Computed values

formula	system	method	remark	result
a-InZnO (In:Zn = 1:1)	O atom (bonded to 1 In and 3 Zn; 2.79 Å from the defect) at an O vacancy holding one H (charge +1; as H on metal; the missing O was bonded to 1 In and 2 Zn; nearest metals Zn at 1.8 Å, Zn at 1.9 Å, In at 2.4 Å, In at 3.4 Å and Zn at 3.5 Å)	DFT-r2SCAN	not checked against measurements; a learned potential made the glass; without the cell's charged background, about 0.2 eV higher per unit of positive charge; with the core hole its sign may differ	O 1s BE shift (initial state only) vs. mean O BE of the defect-free film 0.09 eV; initial-state ΔBE(O 1s) vs. the same atom without the defect 0.11 eV
amorphous mixed oxide of indium, gallium and zinc in the atomic proportions 1:3:2	O atom (bonded to 2 Ga and 2 Zn; 2.97 Å from the defect) at an O vacancy holding one H (charge +1; as H on metal; the missing O was bonded to 2 Ga and 1 Zn; nearest metals Ga at 1.8 Å, Zn at 2.0 Å, Ga at 2.8 Å, Zn at 3.3 Å and Ga at 3.5 Å)	DFT-r2SCAN	not checked against measurements; a learned potential made the glass; includes a lasting rearrangement of the glass; without the cell's charged background, about 0.2 eV higher per unit of positive charge; with the core hole its sign may differ	O 1s BE shift (initial state only) vs. mean O BE of the defect-free film 0.02 eV; initial-state ΔBE(O 1s) vs. the same atom without the defect -0.25 eV
amorphous mixed oxide of indium, gallium and zinc in the atomic proportions 2:1:3	O atom (bonded to 1 In and 3 Zn; 3.86 Å from the defect) at an O vacancy (charge 0; the missing O was bonded to 1 In and 2 Zn; nearest metals Zn at 1.2 Å, In at 1.8 Å, Zn at 2.5 Å, Zn at 3.3 Å and Zn at 3.3 Å)	DFT-r2SCAN	not checked against measurements; a learned potential made the glass; with the core hole its sign may differ	O 1s BE shift (initial state only) vs. mean O BE of the defect-free film -0.49 eV; initial-state ΔBE(O 1s) vs. the same atom without the defect -0.04 eV
a-GaZnO (Ga:Zn = 5:1)	O atom (bonded to 3 Ga; 3.04 Å from the defect) at interstitial H (charge -1; as a hydroxyl; nearest metals Ga at 2.3 Å, Ga at 2.6 Å, Ga at 2.7 Å, Zn at 3.0 Å and Ga at 3.2 Å)	DFT-r2SCAN	not checked against measurements; a learned potential made the glass; metals trap two of the electrons; includes a lasting rearrangement of the glass; without the cell's charged background, about 0.2 eV higher per unit of positive charge; with the core hole its sign may differ	O 1s BE shift (initial state only) vs. mean O BE of the defect-free film -0.24 eV; initial-state ΔBE(O 1s) vs. the same atom without the defect 0.06 eV
amorphous mixed oxide of indium, gallium and zinc in the atomic proportions 5:1:6	O atom (bonded to 1 In and 2 Zn; 3.33 Å from the defect) at an O vacancy (charge +2; the missing O was bonded to 2 In and 2 Zn; nearest metals Zn at 2.2 Å, In at 2.2 Å, Zn at 2.6 Å, In at 2.6 Å and Ga at 3.3 Å)	DFT-r2SCAN	not checked against measurements; a learned potential made the glass; without the cell's charged background, about 0.2 eV higher per unit of positive charge; with the core hole its sign may differ	O 1s BE shift (initial state only) vs. mean O BE of the defect-free film -0.31 eV; initial-state ΔBE(O 1s) vs. the same atom without the defect 0.13 eV
a-In2O3	O atom (bonded to 3 In; to 4 In without the defect; 1.62 Å from the defect) at an O vacancy (charge +2; the missing O was bonded to 3 In; nearest metals In at 2.1 Å, In at 2.2 Å, In at 2.4 Å, In at 2.8 Å and In at 3.3 Å)	DFT-r2SCAN	not checked against measurements; a learned potential made the glass; without the cell's charged background, about 0.2 eV higher per unit of positive charge; with the core hole its sign may differ	O 1s BE shift (initial state only) vs. mean O BE of the defect-free film 0.01 eV; initial-state ΔBE(O 1s) vs. the same atom without the defect 0.64 eV
amorphous In-Ga oxide (In:Ga = 3:1)	O atom (bonded to 3 In; 2.75 Å from the defect) at an O vacancy (charge 0; the missing O was bonded to 3 In; nearest metals In at 1.6 Å, In at 2.2 Å, In at 2.6 Å, In at 2.8 Å and Ga at 3.0 Å)	DFT-r2SCAN	not checked against measurements; a learned potential made the glass; with the core hole its sign may differ	O 1s BE shift (initial state only) vs. mean O BE of the defect-free film -0.02 eV; initial-state ΔBE(O 1s) vs. the same atom without the defect 0.27 eV
amorphous In-Ga oxide (In:Ga = 1:1)	O atom (neighbours Ga at 1.84 Å (which has 4 O), Ga at 1.85 Å (4 O), In at 2.20 Å (6 O)), defect-free, quenched sample 6	DFT-r2SCAN	not checked against measurements; a learned potential made the glass	O 1s BE shift (initial state only) vs. mean O BE of the defect-free film -0.43 eV
a-InGaO (In:Ga = 2:1)	O atom (bonded to 4 In; 2.58 Å from the defect) at an O vacancy (charge 0; the missing O was bonded to 2 In and 1 Ga; nearest metals In at 1.7 Å, Ga at 1.9 Å, In at 2.4 Å, In at 3.4 Å and In at 3.4 Å)	DFT-r2SCAN	not checked against measurements; a learned potential made the glass; it may ionize in a larger cell; with the core hole its sign may differ	O 1s BE shift (initial state only) vs. mean O BE of the defect-free film 0.23 eV; initial-state ΔBE(O 1s) vs. the same atom without the defect 0.28 eV
amorphous mixed oxide of indium, gallium and zinc in the atomic proportions 1:2:1	O atom (neighbours Ga at 1.84 Å (which has 4 O), Zn at 1.88 Å (4 O), Zn at 1.94 Å (3 O); 2.67 Å from the defect) at an O vacancy holding one H (charge -1; as H on metal; the missing O was bonded to 2 In and 1 Ga; nearest metals Zn at 1.6 Å, Ga at 1.7 Å, In at 2.3 Å, In at 2.5 Å and In at 3.7 Å)	DFT-r2SCAN	not checked against measurements; a learned potential made the glass; metals trap two of the electrons, and in HSE06 such forms are almost never as stable as charge +1; without the cell's charged background, about 0.2 eV higher per unit of positive charge; with the core hole its sign may differ	O 1s BE shift (initial state only) vs. mean O BE of the defect-free film -0.38 eV; initial-state ΔBE(O 1s) vs. the same atom without the defect -0.81 eV
amorphous mixed oxide of indium, gallium and zinc in the atomic proportions 1:4:1	O atom (bonded to 1 In, 1 Ga and 1 Zn; 1.77 Å from the defect) at interstitial H (charge -1; as a hydroxyl; nearest metals Ga at 2.3 Å, Zn at 2.6 Å, Ga at 2.6 Å, In at 2.8 Å and Zn at 2.9 Å)	DFT-r2SCAN	not checked against measurements; a learned potential made the glass; metals trap two of the electrons, and in HSE06 such forms are almost never as stable as charge +1; includes a lasting rearrangement of the glass; without the cell's charged background, about 0.2 eV higher per unit of positive charge; with the core hole its sign may differ	O 1s BE shift (initial state only) vs. mean O BE of the defect-free film 0.10 eV; initial-state ΔBE(O 1s) vs. the same atom without the defect 0.33 eV
amorphous In-Ga-Zn oxide (In:Ga:Zn = 1:3:6)	O atom (bonded to 1 Ga and 3 Zn; 2.86 Å from the defect) at an O vacancy holding one H (charge -1; as H on metal; the missing O was bonded to 1 Ga and 2 Zn; nearest metals Ga at 1.8 Å, Zn at 1.9 Å, Zn at 2.5 Å, Ga at 2.9 Å and Zn at 3.4 Å)	DFT-r2SCAN	not checked against measurements; a learned potential made the glass; it may ionize in a larger cell; metals trap two of the electrons, and in HSE06 such forms are almost never as stable as charge +1; without the cell's charged background, about 0.2 eV higher per unit of positive charge; with the core hole its sign may differ	O 1s BE shift (initial state only) vs. mean O BE of the defect-free film 0.27 eV; initial-state ΔBE(O 1s) vs. the same atom without the defect 0.24 eV